Calculated properties

Calculations on Ni2Ru in C2/m with r2SCAN yield a formation energy of 0.1 eV per atom. With r2SCAN, we obtain for Mo5 Ni1 Ti6 in Cmmm a formation energy of -0.1 eV per atom.